Simulation summary

When the reaction [C6H6N]* + WCl5 → Cl* + [C6H6N]WCl4 at a full inhibitor layer of aniline (bound by aniline + OH* → C6H6N* + H2O; 4.5 per nm²) on amorphous Al2O3 with 7.2 OH per nm² (1.11 nm² cell) is calculated with HSE06-D3(BJ)//r2SCAN+rVV10 (remark: not checked against measurements; one patch of a glass that a learned potential made; the slab has a lower form; the top may be a constrained point on the way into the layer), the transition-state energy (relative to the separated reactants) is 1.87 eV.